compound; symmetry; theory; calculated Eg [eV]
CeHI₂; P6₃/mmc, hexagonal; r2SCAN-L; 0.00